Task: estimate the r2SCAN molecular dynamics result for the recoil ejection of NH from the surface of OH/NH-terminated β-Si3N4(0001) (6.0 and 6.0 nm⁻², respectively) (single trajectory, recoil energy 11.47 eV, whole NH group kicked along the outward surface normal, 2 N–Si bonds to the surface, group's N atom 1.35 Å below the topmost atom, 1.50 nm² cell, 0 K).
Answer: net spin moment inside the atomic spheres of the NH at 4.56 fs 0.00 μB, net spin moment inside the atomic spheres of the NH at 9.79 fs 0.00 μB, net spin moment inside the atomic spheres of the NH at 16.07 fs 0.39 μB, net spin moment inside the atomic spheres of the NH at 22.98 fs 0.41 μB, net spin moment inside the atomic spheres of the NH at 33.28 fs 1.02 μB and net spin moment inside the atomic spheres of the NH at 45.3 fs 1.17 μB